Simulation summary

rev-vdW-DF2 predicts that the bond scission of adsorbed CH2C(O)O that gives CHC(O)O* and H* on rhodium (211) (remark: this method missed its lab check) has a barrier height from the adsorbed reactant to the transition state of 0.75 eV.
r2SCAN+rVV10//rev-vdW-DF2 gives the reaction Ru(Me-amd)(CO)2* → Ru(CO)2* + Me-amd* on Ru(0001) (Me-amd: N,N'-dimethylacetamidinate) (remark: the same calculation in rev-vdW-DF2 missed its lab check; DFT didn't follow the whole path) a barrier height from the adsorbed reactant to the transition state of 1.19 eV.